DFT results

compound & space group & case & method & result \\
\hline
Al2S2ClBr & Cm & N substituting for S (site 2 of 2), 1 in 12 & DD-r2SCANH & calculated gap between filled and empty levels 3.082 eV; net spin moment of the cell 1 μB; largest spin moment on one atom 0.579 μB \\
Ca$_6$Ir$_6$AlGa$_2$ & Immm & - & r2SCAN meta-GGA & density 8.438 g/cm³; mean distance to the nearest neighbour 2.718 Å; lattice constant a 5.695 Å; lattice constant b 8.984 Å; lattice constant c 12.00 Å; mean distance from Ga to its 4 nearest neighbours 2.541 Å \\